1. RuCp2 adsorbed on GaN(0001), with H on three in four of the top Ga atoms, molecular adsorption, coverage 0.95 nm⁻²: r²SCAN+rVV10 (remark: the slab has an unscreened polarization field; a bond of the surface opens) shortest bond length between an C atom of the adsorbate and an Ga atom of the surface 2.31 Å, largest change in C-C bond length on adsorption 0.034 Å, largest change in Ru-C bond length on adsorption -0.033 Å, largest change in C-H bond length on adsorption 0.018 Å